Simulation summary

crystal & space group & system & theory & remark & result & measured \\
\hline
Ga$_{2}$In$_{2}$NAs$_{3}$ & R3m, rhombohedral & - & LDA & - & density of electronic states g(E) within roughly 0.2 eV on either side of the Fermi level 0.086 states/eV per atom & - \\
GaMn$_{3}$N & Pm-3m, cubic & - & r2SCAN & - & density of electronic states g(E) within roughly 0.2 eV on either side of the Fermi level 0.558 states/eV per atom; spin polarization ratio near the Fermi energy -25.80 %; maximum local spin moment 3.572 μB & ordered moment = 2.34 μB (cubic, for Mn, 4.2 K) \\
MnCd$_{3}$As$_{2}$I$_{2}$ & P3m1, trigonal & - & PBEsol & doubtful & density of electronic states g(E) within roughly 0.2 eV on either side of the Fermi level 0.132 states/eV per atom; spin polarization ratio near the Fermi energy -45.03 % & - \\
MoNbS$_{2}$Se$_{2}$ & P3m1, trigonal & - & GFN1-xTB (tight binding) & - & density of electronic states g(E) within roughly 0.2 eV on either side of the Fermi level 0.780 states/eV per atom & - \\
TiHf$_{3}$C$_{4}$ & Pmmm, orthorhombic & - & r2SCAN & - & density of electronic states g(E) within roughly 0.2 eV on either side of the Fermi level 0.122 states/eV per atom & - \\
Pd$_{3}$Li & Pm-3m, cubic & on the lattice of LiAu3 & PBE & - & density of electronic states g(E) within roughly 0.2 eV on either side of the Fermi level 1.186 states/eV per atom; mean magnitude of the group velocity on the Fermi surface 2.702 10⁵ m/s & - \\
InNiCoZr$_{2}$ & Cmmm, orthorhombic & -0.75% biaxial strain in the (001) plane & PBEsol & - & density of electronic states g(E) within roughly 0.2 eV on either side of the Fermi level 0.745 states/eV per atom; ΔE vs. the undeformed cell 1.324 meV per atom; ⟨σ$_{∥}$⟩ (tension positive) -1.498 GPa & - \\
Mo$_{3}$Nb$_{3}$C$_{4}$ & P4mm, tetragonal & at 5 GPa & PBEsol & - & density of electronic states g(E) within roughly 0.2 eV on either side of the Fermi level 0.468 states/eV per atom & - \\
fluorite-type In$_{2}$Au & - & - & MS2 & - & density of electronic states g(E) within roughly 0.2 eV on either side of the Fermi level 0.323 states/eV per atom; mean magnitude of the group velocity on the Fermi surface 12.04 10⁵ m/s & - \\
SnTaCa$_{2}$O$_{6}$ & P4/mmm, tetragonal & - & LAK & - & density of electronic states g(E) within roughly 0.2 eV on either side of the Fermi level 0.393 states/eV per atom & - \\
Re$_{2}$YSiC & Cmcm, orthorhombic & +3.6% shear strain between [010] and [001] & LAK & - & density of electronic states g(E) within roughly 0.2 eV on either side of the Fermi level 0.382 states/eV per atom & - \\
Si$_{5}$C$_{3}$Ge$_{2}$ & I-4m2, tetragonal & - & PBEsol & - & density of electronic states g(E) within roughly 0.2 eV on either side of the Fermi level 0.235 states/eV per atom & - \\
MoHfN$_{2}$ & P-6m2, hexagonal & - & RPBE & - & density of electronic states g(E) within roughly 0.2 eV on either side of the Fermi level 0.450 states/eV per atom; mean magnitude of the group velocity on the Fermi surface 4.389 10⁵ m/s & - \\
HfVSSe$_{3}$ & P3m1, trigonal & -1% uniaxial strain along [11-20] & PBE+D3(BJ) & - & density of electronic states g(E) within roughly 0.2 eV on either side of the Fermi level 0.312 states/eV per atom; spin polarization ratio near the Fermi energy 56.03 %; maximum local spin moment 1.146 μB; ΔE vs. the undeformed cell 0.780 meV per atom; uniaxial tensile stress (negative in compression) -1.089 GPa & - \\
Al$_{3}$Hf & Pm-3m, cubic & on the lattice of HfRh3 & PBE & - & density of electronic states g(E) within roughly 0.2 eV on either side of the Fermi level 0.413 states/eV per atom & - \\
RuMoRbAs$_{2}$ & I-4m2, tetragonal & +1.6% uniaxial strain along [110] & PBEsol & - & density of electronic states g(E) within roughly 0.2 eV on either side of the Fermi level 0.618 states/eV per atom & - \\